Computed values

Formula & Space group & System & Functional & Density of states within about 0.2 eV of the Fermi energy [states/eV per atom] & Mean carrier speed at the Fermi energy [10⁵ m/s] \\
\hline
cubic ZnIrHfMg & F-43m, cubic & cell parameters taken from MgTiIrZn & WC & 0.529 & 4.890 \\